r2SCAN+rVV10 gives SnSrK$_2$Cl$_6$ [No. 146] a formation energy of -2.12 eV/atom.
r2SCAN+U gives MnTlNa$_2$O$_4$ [No. 10] a largest spin magnetic moment in an atom-centered sphere of 3.39 μ_B.
DFT-HSE06 predicts that LiSnO$_5$As [No. 15] has a calculated band gap of 4.13 eV.
DFT-r2SCAN gives OsFeSc [No. 74] a magnetization M of 0.80 Bohr magnetons per atom.